Within r²SCAN+rVV10, SnSTe in P2/m, No. 10 is found to have a shortest interatomic distance involving Sn of 2.614 Å.